Calculated properties

formula & case & method & remark & result \\
\hline
low-BaSi$_2$O$_5$(100)/cubic BaO(100) junction & - & r2SCAN+rVV10 with HSE06 band edges & - & valence band offset (film relative to the substrate) -2.22 eV; conduction band offset (film relative to the substrate) 1.24 eV \\
monoclinic NbAs$_2$(001)/orthorhombic Sb$_2$S$_3$(100) & - & r2SCAN+rVV10 & - & shortest interatomic distance across the interface 2.37 Å; interface dipole -0.72 eV \\
AuCu$_3$/4H-SiC(000$\bar{1}$) & - & r2SCAN & - & interfacial energy 1.66 J/m2 \\
bilayer with Mo$_{0.25}$W$_{0.75}$Se$_2$ on top of HfNCl & - & r2SCAN+rVV10 with HSE06 band edges & this method failed a lab check: barrier for holes & valence band offset (bottom layer relative to the top layer) -2.135 eV \\
tetragonal WSi$_2$(101)/hexagonal Zr(0001) & - & r2SCAN+rVV10 & - & work of separation (WoS) 4.23 J/m2; shortest interatomic distance across the interface 2.63 Å; V$_{CPD}$ 0.80 eV \\
amorphous Al0.9Ti0.1O1.55 on GaN & - & dielectric-dependent PBE0 & a learned potential made the glass & calculated dielectric film band gap (E$_g$) 6.973 eV \\
Mo in place of Co at the interface of CoSi2(001) on Si(001), with half a plane of Co & 1.69×10¹⁴ per cm² & r2SCAN & another sort of site lies lower; a lone dopant may differ; an idealized interface; this method failed its lab check & change in n-type Schottky barrier height (doped − undoped) -0.15 eV \\
orthorhombic Cu$_2$GeTe$_3$(010)/orthorhombic ScAlO$_3$(001) & - & r2SCAN+rVV10 & this method failed a lab check: work of separation & work of separation (WoS) 0.49 J/m2 \\
V3Ir on AlGaN2(000-1) & - & r2SCAN with HSE06 band edges & this method failed its lab check & E$_c$ − E$_F$ at the interface 2.00 eV; E$_F$ − E$_v$ at the interface 2.18 eV \\
Sb/AlN(0001) & - & r2SCAN & - & interfacial energy 1.71 J/m2 \\
P-4m2 CdZnTe2(100) [zincblende (110)] on I-42d ZnSnSb2(110) & - & r2SCAN+rVV10 with HSE06 band edges & not checked against measurements & valence band offset (film relative to the substrate) -0.75 eV; conduction band offset (film relative to the substrate) 0.42 eV \\
Pd(111)/VB(111) interface & - & r2SCAN+rVV10 & - & interfacial cleavage energy 4.40 J/m2; metal–substrate work of adhesion W$_a$ (not exceeding 2σ_metal) 3.78 J/m2; wetting angle θ 0 degrees; interfacial distance 1.73 Å \\
rhombohedral ScCl$_3$(0001)/hexagonal MoS$_2$(0001) junction & - & r2SCAN+rVV10 with HSE06 band edges & - & valence band offset (film relative to the substrate) -3.19 eV; conduction band offset (film relative to the substrate) 0.52 eV \\
Co(0001)/MoO$_3$(100) interface & - & r2SCAN+rVV10 & - & interfacial distance 1.55 Å \\
Zn/3C-SiC(110) & - & r2SCAN & - & interfacial energy 2.02 J/m2 \\
cubic CdSe(100)/cubic CdS(100), fit 2 & - & r2SCAN+rVV10 & - & interfacial separation energy per unit area 1.98 J/m2; shortest interatomic distance across the interface 2.53 Å; interface dipole -0.16 eV \\
Ru$_3$Zn on top of a-SiO$_2$ & - & r2SCAN & a learned potential made the glass & eWF 4.115 eV; workfunction of the detached gate metal 4.301 eV; unrelaxed interfacial separation energy per unit area 0.522 J/m2 \\
SnS2 on MoTe2 & - & HSE06 with r2SCAN's spin-orbit shift & unreliable, as it has next to no gap & calculated E$_g$(bottom layer) 1.367 eV; calculated E$_g$(top layer) 2.457 eV \\
tetragonal AgInS$_2$(110)/tetragonal InGaP$_2$(112) [zincblende (110)] junction, fit 2 & - & HSE06 & not checked against measurements & valence band offset (film relative to the substrate) -0.48 eV; conduction band offset (film relative to the substrate) -0.82 eV \\
TaB$_2$/Si(111) & - & r2SCAN & - & interfacial energy 1.33 J/m2 \\
Re$_3$Os on top of a-ZrO$_2$ & - & r2SCAN with HSE06 band edges & a learned potential made the glass; doubtful & E$_F$ − E$_v$ at the interface 3.556 eV \\
tetragonal PdHg(101)/TiAl3-type NbGa$_3$(101) & - & r2SCAN+rVV10 & - & work of separation (WoS) 2.40 J/m2; shortest interatomic distance across the interface 2.42 Å; V$_{CPD}$ 0.18 eV \\
Rh(111)/Sn-terminated CaSnO$_3$(010) interface & - & r2SCAN+rVV10 with HSE06 band edges & - & E$_c$ − E$_F$ at the interface 1.76 eV \\
P6/mmm CoSn(0001) on R-3m Sr3P2O8(0001) & - & r2SCAN+rVV10 & - & shortest interatomic distance across the interface 2.56 Å; interface dipole 2.32 eV \\